Calculations on the band of the Si-C stretch of CH2 bonded to C and Si (one mode per cell) at the reacting site after the step O-H* + Si(nPr)Cl3 → O-Si(nPr)Cl2* + HCl on hydroxylated monoclinic HfO2(-111), with 2.3 terminal OH and 2.3 bridging OH per nm² (1.3 nm² cell) with r²SCAN+rVV10 (remark: such values missed their lab check in r2SCAN+rVV10; the product may have lower forms) yield a wave number (harmonic) of 735 1/cm and a harmonic freq. (deuterated, H → D) of 668 1/cm.

With r²SCAN+rVV10, we obtain for the band of the antisymmetric Zr-O stretch of OH bonded to two Zr (2 modes per cell) at the reacting site after the step O-H* + MoO2Cl2 → O-MoO2Cl* + HCl on hydroxylated (001) surface of monoclinic ZrO2 with 7.5 bridging OH groups per nm² (supercell cross-section 1.1 nm²) (remark: such values missed their lab check in r2SCAN+rVV10; the product may have lower forms; less sure, as it couples to atoms that were held) an ω_harm (intensity-weighted mean) of 519 1/cm and a harmonic freq. (deuterated, H → D) of 504 1/cm.

Calculations on a gain peak (mostly the Si-H stretch of SiH3 bonded to C) in the infrared difference spectrum (after less before, reacting groups only, field normal to the surface, 20 cm-1 line width) of the step Si2H6(g) → SiH3* + SiH3* (at the two atoms of one dimer (bare Si and bare C)) on Si(001)-(2×1) surface terminated with hydrogen except at the reaction site (supercell cross-section 2.4 nm²) with r²SCAN+rVV10 (remark: the product may have lower forms) yield a wave number (harmonic) of 2212 1/cm.

Calculations on the band of the N-H stretch of weakly hydrogen-bonded NH bonded to two Si (9 modes per cell) on β-Si3N4(0001) with 6.0 F and 6.0 NH per nm² (1.5 nm² cell) with GGA-PBEsol (remark: such values missed their lab check in r2SCAN+rVV10) yield an ω_harm (intensity-weighted mean) of 3450 1/cm.

With HSE06 at r²SCAN's lattice, we obtain for a H_i-Sn_In pair in zinc-blende indium(III) phosphide in F-43m (charge 0, C3v symmetry, local vibrational mode: the 3rd highest of 4, mostly of atoms other than the defect's H, 2-fold degenerate) (remark: may lie within the host's longitudinal optical band) a harmonic wavenumber for a supercell of 64 lattice sites with single-k-point sampling of 353 1/cm.

Calculations on the band of the Hf-N stretch of N bonded to two C and Hf (mixed with the torsion of CH3 bonded to N; the lower in wavenumber of 2 such; one mode per cell) at the reacting site after the step Hf(NMe2)4 → Hf(NMe2)3* + NMe2* on Ru(0001)-(2×2)-O (hcp hollow, 1/4 ML) (supercell cross-section 1.0 nm²) with rev-vdW-DF2 (remark: such values missed their lab check in r2SCAN+rVV10; the product may have lower forms) yield a wave number (harmonic) of 313 1/cm.

Calculations on the band of the rock of CH3 bonded to C (mixed with the C-C stretch of CH3 bonded to C; the lower in wavenumber of 2 such; one mode per cell) at the reacting site before the step O-H* + O-SiH2(NEt2)* → (O)2SiH2* + HNEt2 (earlier: SiH2(NEt2)2 binds at O-H and loses NEt2 as HNEt2) on amorphous InGaZnO4 with 6.9 OH/nm² (supercell cross-section 1.2 nm²) with r²SCAN+rVV10 (remark: such values missed their lab check in r2SCAN+rVV10; one small patch, and a learned potential made the glass) yield a wave number (harmonic) of 1095 1/cm and a harmonic freq. (deuterated, H → D) of 917 1/cm.

Calculations on the band of the skeletal bend at CH bonded to two C and O (mixed with the skeletal bend at Al bonded to C and three O; rock of CH3 bonded to C; one mode per cell) at the reacting site after the step O-SiMe3* + AlMe2(OiPr) → O-AlMe(OiPr)* + SiMe4 (earlier: SiMe3(NMe2) binds at O-H and loses NMe2 as HNMe2) on (101) surface of α-cristobalite SiO2 with 4.9 Q³ silanols/nm² (supercell cross-section 1.6 nm²) with rev-vdW-DF2 (remark: such values missed their lab check in r2SCAN+rVV10; the product may have lower forms) yield a wave number (harmonic) of 423 1/cm.

With PBEsol at r²SCAN's lattice, we obtain for Al on Ga's site next to interstitial O in beta-Ga2O3 in C2/m (charge 0, at a 6-fold site of Ga and a 3-fold site of O, C1 symmetry, local vibrational mode: the only one, mainly a stretch of O-O) (remark: its lab check passed, but had no case like this) a harmonic wavenumber for a supercell of 80 lattice sites with single-k-point sampling of 985 1/cm.

With rev-vdW-DF2, we obtain for the band of the symmetric Ti-O stretch of O bonded to three Ti (the higher in wavenumber of 2 such; one mode per cell) on TiN(111), with a full layer of O in the places of the next N (supercell cross-section 0.9 nm²) (remark: such values missed their lab check in r2SCAN+rVV10; an idealized termination) a wave number (harmonic) of 597 1/cm.

Calculations on the band of the rock of CH3 bonded to N (the 2nd highest in wavenumber of 4 such; one mode per cell) at the reacting site before the step NMe2* → MeN=CH2* + H* (earlier: NMe2 is adsorbed alone) on bare molybdenum (110) substrate (supercell cross-section 1.1 nm²) with rev-vdW-DF2 (remark: such values missed their lab check in r2SCAN+rVV10) yield a wave number (harmonic) of 1089 1/cm.

Calculations on a P_Te-In_Cd pair in zinc-blende cadmium telluride (charge 0, C3v symmetry, local vibrational mode: the highest of 2, mainly a stretch of In-P) with r²SCAN yield a wave number within the harmonic approximation of 311 1/cm and a harmonic wavenumber for a supercell of 64 lattice sites with single-k-point sampling of 314 1/cm.

Calculations on Be on Al's site in α-Al2O3 in R-3c (charge +2, C3 symmetry, local vibrational mode: the only one, 2-fold degenerate) with PBEsol at r²SCAN's lattice (remark: its lab check passed, but had no case like this; the ground state's spin is unsure; may lie within the host's longitudinal optical band) yield a wave number within the harmonic approximation of 900 1/cm.

Calculations on a B_Ga-As_Ga pair in zinc-blende gallium(III) arsenide (charge +2, Cs symmetry, local vibrational mode: the highest of 3) with HSE06 at r²SCAN's lattice yield a harmonic wavenumber for a supercell of 64 lattice sites with single-k-point sampling of 552 1/cm.

Calculations on a V_Ga-S_N pair in wurtzite gallium(III) nitride (charge -2, Cs symmetry, local vibrational mode: the highest of 4, mainly a stretch of Ga-S, in a phonon gap) with r²SCAN (remark: its lab check passed, but had no case like this) yield a wave number within the harmonic approximation of 404 1/cm and a harmonic frequency with ³⁴S substituted for the defect's ³²S of 400 1/cm.

With r²SCAN, we obtain for an O_i-As_Ge pair in diamond-cubic germanium in Fd-3m (at the measured lattice, charge +1, C1 symmetry, local vibrational mode: the 2nd highest of 2) a wave number within the harmonic approximation of 442 1/cm, a harmonic wavenumber for a supercell of 64 lattice sites with single-k-point sampling of 440 1/cm and a ¹⁸O-labelled mode wavenumber in the harmonic approximation (label replacing the ¹⁶O of the defect) of 429 1/cm.

With HSE06 at r²SCAN's lattice, we obtain for a C_i-Mg_C pair in carbon (C) in Fd-3m (charge -1, C1 but nearly Cs symmetry, local vibrational mode: the highest of 2 found about its light atoms, mostly of atoms other than the defect's C) a wave number within the harmonic approximation of 1896 1/cm.

With HSE06 at r²SCAN's lattice, we obtain for a N_i-Y_Al pair in wurtzite aluminum nitride in P6_3mc (charge +3, C1 symmetry, local vibrational mode: the 2nd highest of 2) (remark: the structure may be metastable in r2SCAN) a wave number within the harmonic approximation of 1040 1/cm.

Calculations on a gain peak (mostly the symmetric C-H stretch of CH3 bonded to C) in the infrared difference spectrum (after less before, reacting groups only, field normal to the surface, 20 cm-1 line width) of the step Ru(dmbd)(CO)3 → Ru(dmbd)(CO)2* + CO* (dmbd = 2,3-dimethylbutadiene) on bare aluminum (111) substrate (supercell cross-section 1.1 nm²) with r²SCAN+rVV10 (remark: such values missed their lab check in r2SCAN+rVV10; the product may have lower forms) yield a wave number (harmonic) of 3010 1/cm.

Calculations on the band of the rock of SH2 bonded to Zn (mixed with the wag of SH2 bonded to Zn; 2 modes per cell) at the reacting site after the step S-H* + SiMe3(NMe2) → S-SiMe3* + HNMe2 on (110) face of zinc-blende ZnS covered with one H2S per outermost zinc atom, with one in three molecules dissociated into SH and H (supercell cross-section 1.2 nm²) with rev-vdW-DF2 (remark: the product may have lower forms) yield an ω_harm (intensity-weighted mean) of 617 1/cm.

Calculations on a Sc_Hf-C_O pair in HZO (HfZrO4) in Pc (polar orthorhombic phase, Hf and Zr in alternate (001) planes, charge +2, at a 3-fold site of O, C1 symmetry, local vibrational mode: the highest of 2, mainly a stretch of O-C) with RPBE at r²SCAN's lattice (remark: its lab check passed, but had no case like this) yield a wave number within the harmonic approximation of 1119 1/cm.

With HSE, we obtain for N on B's site next to a vacancy of B in h-BN in P63/mmc (at the measured lattice, charge 0, Cs symmetry, local vibrational mode: the only one, mainly a stretch of N-N) (remark: may lie within the host's longitudinal optical band) a wave number within the harmonic approximation of 1633 1/cm.

Calculations on a Si_Ge-F_O pair in alpha-quartz germania (charge +1, C1 symmetry, local vibrational mode: the 6th highest of 9, in a phonon gap) with r²SCAN (remark: its lab check passed, but had no case like this) yield a wave number within the harmonic approximation of 412 1/cm and a harmonic wavenumber for ²⁸Si → ³⁰Si isotopic substitution at the Si atom of the defect of 411 1/cm.

With r²SCAN, we obtain for the point defect H_i in copper(I) oxide (Cu2O) in Pn-3m (charge +1, Cs symmetry, local vibrational mode: the 4th highest of 6 found about its light atoms, mostly of atoms other than the defect's H, in a phonon gap) (remark: its lab check passed, but had no case like this; the structure may be metastable in r2SCAN) a wave number within the harmonic approximation of 480 1/cm, a harmonic wavenumber with deuterium substituted for the hydrogen atom of the defect of 465 1/cm and a harmonic wavenumber after ¹⁶O → ¹⁸O isotopic substitution of one oxygen atom 0.98 Å from the defect's hydrogen of 462 1/cm.

Calculations on an O_i-Si_Y pair in C-type yttria (charge +1, C1 symmetry, local vibrational mode: the 3rd highest of 5) with r²SCAN (remark: its lab check passed, but had no case like this) yield a wave number within the harmonic approximation of 865 1/cm, a harmonic wavenumber for ²⁸Si → ³⁰Si isotopic substitution at the Si atom of the defect of 855 1/cm, a ¹⁸O-labelled mode wavenumber in the harmonic approximation (label replacing the ¹⁶O of the defect) of 861 1/cm and a harmonic wavenumber after ¹⁶O → ¹⁸O isotopic substitution of one oxygen atom 1.65 Å from the defect's silicon of 850 1/cm.

With HSE06 at r²SCAN's lattice, we obtain for a Si_Al-Be_Al pair in zinc-blende aluminum arsenide (charge 0, Cs symmetry, local vibrational mode: the 2nd highest of 3) a harmonic wavenumber for a supercell of 64 lattice sites with single-k-point sampling of 464 1/cm.

Calculations on an O_P-N_P pair in zinc-blende gallium(III) phosphide in F-43m (charge -1, C1 symmetry, local vibrational mode: the 3rd highest of 5) with HSE06 at r²SCAN's lattice (remark: the cell may be too small) yield a harmonic wavenumber for a supercell of 64 lattice sites with single-k-point sampling of 493 1/cm.

With r²SCAN, we obtain for a F_O-Al_La pair in hexagonal lanthana in P-3m1 (charge +1, at a 6-fold site of O, Cs symmetry, local vibrational mode: the 2nd highest of 4) (remark: its lab check passed, but had no case like this) a wave number within the harmonic approximation of 670 1/cm and a harmonic wavenumber for a supercell of 70 lattice sites with single-k-point sampling of 672 1/cm.

Calculations on N on O's site next to W on In's site in bixbyite In2O3 in Ia-3 (charge +2, C1 symmetry, local vibrational mode: the 2nd highest of 6, mostly of atoms other than the defect's N) with RPBE at r²SCAN's lattice (remark: its lab check passed, but had no case like this) yield a wave number within the harmonic approximation of 682 1/cm.

Calculations on the band of the P-Zn stretch of Zn bonded to C and P (mixed with the motion of the slab's own bonds; one mode per cell) at the reacting site after the step Zn(CH3)2(g) + H* → ZnCH3* + CH4(g) (at a surface P atom; with one H on each dimer) on H-covered In0.5Ga0.5P(001)-2×2 (1.3 nm² cell) with rev-vdW-DF2 (remark: the product may have lower forms) yield a wave number (harmonic) of 367 1/cm.

Calculations on the band of the skeletal bend at N bonded to two C and two W (mixed with the rock of CH3 bonded to N; symmetric W-N stretch of N bonded to two C and two W; the higher in wavenumber of 2 such; one mode per cell) at the reacting site after the step SiMe3(NMe2) → SiMe3* + NMe2* on O-covered W(110) (2×1, 0.5 ML, threefold hollows) (supercell cross-section 1.1 nm²) with rev-vdW-DF2 (remark: such values missed their lab check in r2SCAN+rVV10; the product may have lower forms) yield a wave number (harmonic) of 527 1/cm.